Computed values

Crystal & Symmetry & Theory & Calculated density [g/cc] & ΔE vs. competing phases [meV per atom] & Electronic density of states at the Fermi level N(EF) [per eV per atom] \\
\hline
TmMg3TlPb3 & R-3m, no. 166 & r²SCAN & 8.48 & 60 & 0.32 \\